Calculated properties

Formula, Symmetry, System, Method, Remark, Result
trigonal HfSiC₂, "P3m1, no. 156", "aluminum on the silicon site (site 3 of 3), 1-in-9 replacement", PBEsol, doubtful, net spin moment of the cell 0.500 μB; largest spin moment on one atom 0.038 μB
tetragonal ScSi₂TaO₈, "I4̄m2, no. 119", "neutral vacancy on the oxygen sublattice (site 2 of 2), relative to the pure elements, supercell of 36 atoms", LDA, doubtful: it includes the strain energy of another functional's geometry, formation energy 5.94 eV
PtSe₂ (platinum diselenide), -, atomically thin sheet, PBEsol, -, electron affinity 4.33 eV
trigonal Mn₈ZrHf₃, "P3m1, no. 156", -, PET-OMat-S (machine-learned potential), -, bulk modulus 152 GPa